DFT results

According to PBEsol+D3, a sheet of SnO (Pmn21) (1 layer) (remark: doubtful: it relaxed to a cell whose proportions differ from the given one's by over 8%) has an ionization potential (IP) of 5.27 eV. As measured, SnO (P4/nmm) has an ionisation energy of 4.65 eV (film, p-type, measured in air, photoelectron spectroscopy in air).
At the DFT-PBE level, SiSn (10-11) (R-3m) (14.3 Å film, hydrogen-capped) (remark: doubtful) shows an electron work function of 3.82 eV.